Computed values

Q: What does PBEsol ΔSCF on r²SCAN+rVV10 geometries give for a surface Hf atom (bonded to 6 O, and to Cl of the adsorbate; 1.4 Å below the adsorbate-free surface's top heavy atom; one of 4 alike) beside intact adsorbed HfCl4 on bare m-HfO2(-111) surface (adsorption density 0.76 nm⁻²) (remark: its lab check passed, but had no case like this; partly dissociated, with a bond stretched by over 18%; less sure for a transition metal in a compound)?
A: The core-level Hf 4f7/2 binding-energy shift (relative to the substrate's own line) is 0.01 eV.

Task: estimate the r²SCAN ΔSCF on r²SCAN+rVV10 geometries result for a Hf atom (bonded to 4 Cl, and to 2 O of the surface) of intact adsorbed HfCl4 on CH3-terminated amorphous SiO2 (4.1 Si-CH3 nm⁻²) (adsorption density 0.69 nm⁻²) (remark: not checked against measurements; one small patch, and a learned potential made the glass; at best metastable, as a reacted form is lower; less sure for a transition metal in a compound).
Answer: core-level Hf 4f7/2 binding-energy shift (relative to Hf bonded to 4 Cl in gaseous HfCl4) -2.06 eV, initial-state part of the Hf 4f7/2 shift (relative to Hf bonded to 4 Cl in gaseous HfCl4) -1.26 eV and final-state (screening) part of the Hf 4f7/2 shift (relative to Hf bonded to 4 Cl in gaseous HfCl4) -0.80 eV

Task: estimate the PBEsol ΔSCF on r²SCAN+rVV10 geometries result for a Hf atom (bonded to 4 I, and to 4 W of the surface) of intact adsorbed HfI4 on bare (110)-oriented tungsten surface (adsorption density 0.88 nm⁻²) (remark: not checked against measurements; partly dissociated, with a bond stretched by over 18%; less sure for a transition metal in a compound).
Answer: core-level Hf 4f7/2 binding-energy shift (relative to Hf bonded to 4 I in gaseous HfI4, after adding the adsorbate-free surface's work function) -3.11 eV